{"compound": "AlB2P3O12", "space_group": "P1", "method": "r²SCAN", "energy above competing phases [meV/atom]": 37}
{"compound": "HfAuAl", "space_group": "P-62m", "method": "r²SCAN", "energy above competing phases [meV/atom]": -32, "states at Fermi level [per eV per atom]": 0.28}
{"compound": "LiPS2", "space_group": "C2/c", "method": "HSE06+D3", "energy above competing phases [meV/atom]": 70}
{"compound": "antimony trioxide", "space_group": "Cmc21", "method": "r2SCAN+rVV10", "energy above competing phases [meV/atom]": 20}
{"compound": "ThSbAs", "space_group": "P4/nmm", "method": "r²SCAN", "energy above competing phases [meV/atom]": -18, "states at Fermi level [per eV per atom]": 0.26}
{"compound": "BaB2C4", "space_group": "Ama2", "method": "r²SCAN", "energy above competing phases [meV/atom]": -29, "states at Fermi level [per eV per atom]": 0.00}
{"compound": "KLi5Se3", "space_group": "Amm2", "method": "r2SCAN+rVV10", "energy above competing phases [meV/atom]": 27}
{"compound": "PbLa3BiO4(SO4)S2", "space_group": "Cc", "method": "r²SCAN", "energy above competing phases [meV/atom]": 47}
{"compound": "BaAu2H2", "space_group": "P-6m2", "method": "r²SCAN", "energy above competing phases [meV/atom]": 42, "states at Fermi level [per eV per atom]": 0.14}
{"compound": "Nb2NClF6", "space_group": "Pma2", "method": "r2SCAN+D4", "energy above competing phases [meV/atom]": 25}
{"compound": "Tl2PbSb", "space_group": "P4/nmm", "method": "r²SCAN", "energy above competing phases [meV/atom]": 62, "states at Fermi level [per eV per atom]": 0.43}
{"compound": "Zn5I2O12", "space_group": "R-3", "method": "r²SCAN", "energy above competing phases [meV/atom]": 7}
{"compound": "NaDyPb2", "space_group": "P4/mmm", "method": "r²SCAN", "energy above competing phases [meV/atom]": 19, "states at Fermi level [per eV per atom]": 0.36}
{"compound": "Na3PO4", "space_group": "Cmcm", "method": "r2SCAN+rVV10", "energy above competing phases [meV/atom]": 34}
{"compound": "Li2CaBeN2", "space_group": "P-421m", "method": "r²SCAN", "energy above competing phases [meV/atom]": 41}
{"compound": "NaSb3O4I2", "space_group": "P1", "method": "r²SCAN", "energy above competing phases [meV/atom]": 57}
{"compound": "BaNb6O16", "space_group": "Amm2", "method": "r²SCAN", "energy above competing phases [meV/atom]": 23}
{"compound": "InGaS2", "space_group": "P-1", "method": "r2SCAN+rVV10", "energy above competing phases [meV/atom]": 44}
{"compound": "Cu2NbCl7", "space_group": "P1", "method": "r2SCAN+D4", "energy above competing phases [meV/atom]": 20}
{"compound": "RbTl2BS3", "space_group": "P21/m", "method": "r2SCAN+rVV10", "energy above competing phases [meV/atom]": -7}
{"compound": "lithium tetrachlorozincate", "space_group": "Pmn21", "method": "r2SCAN+rVV10", "energy above competing phases [meV/atom]": 20}
{"compound": "lanthanum nickel carbide", "space_group": "Amm2", "method": "r²SCAN", "energy above competing phases [meV/atom]": -33, "states at Fermi level [per eV per atom]": 0.51}
{"compound": "ilmenite-type CuVO3", "space_group": "R-3", "method": "r²SCAN", "energy above competing phases [meV/atom]": -7}
{"compound": "Rb3BaSbTe", "space_group": "P-6m2", "method": "r2SCAN+rVV10", "energy above competing phases [meV/atom]": 30}
{"compound": "Ti2NbC3", "space_group": "P63/mmc", "method": "r²SCAN", "energy above competing phases [meV/atom]": 52, "states at Fermi level [per eV per atom]": 0.39}
{"compound": "Mg4ScO4N", "space_group": "I4/mmm", "method": "r²SCAN", "energy above competing phases [meV/atom]": 43}
{"compound": "KLaPd4", "space_group": "F-43m", "method": "r²SCAN", "energy above competing phases [meV/atom]": 33, "states at Fermi level [per eV per atom]": 0.29}
{"compound": "RbBaInI4", "space_group": "Cc", "method": "r2SCAN+rVV10", "energy above competing phases [meV/atom]": 25}
{"compound": "Ca3MgSi2", "space_group": "P21/m", "method": "r2SCAN+rVV10", "energy above competing phases [meV/atom]": 16}
{"compound": "Ca2ZnSiI", "space_group": "R3m", "method": "r2SCAN+rVV10", "energy above competing phases [meV/atom]": 1, "states at Fermi level [per eV per atom]": 0.27}
{"compound": "BaPtPH", "space_group": "P213", "method": "r²SCAN", "energy above competing phases [meV/atom]": 94}
{"compound": "molybdenum phosphide", "space_group": "I41md", "method": "r²SCAN", "energy above competing phases [meV/atom]": 46, "states at Fermi level [per eV per atom]": 0.59}